O vacancy in amorphous In–Ga–Zn–O with a cation ratio In:Ga:Zn of 1:1:4 (Fermi energy at EC, chemical potential set by ½O2) was studied in HISS (remark: a learned potential made the glass; not checked against measurements), where its inter-sample standard deviation of the defect formation energy at its most stable site, charge +2 equals 0.26 eV.